With PBEsol on rescaled r²SCAN geometries, we obtain for the Ag_Cu-C_i pair in Cu (Fm-3m) (separated by 4.04 Å, 1 host atom adjacent to both, 6 Cu around C, 108-site supercell) (remark: not checked against measurements) an E_bind (> 0 attractive, < 0 repulsive) of 0.008 eV.
With r²SCAN+rVV10, we obtain for one Sc atom on free-standing pristine monolayer h-BN (remark: this method missed its lab check) an E_sheet + E_free atom − E_sheet+atom at the most stable site of 0.65 eV, an energy at the penetration transition state, referenced to the free atom of 4.57 eV, an energy at the most stable site relative to bulk Sc of 3.55 eV and an energy of the penetration transition state referenced to bulk Sc of 8.77 eV.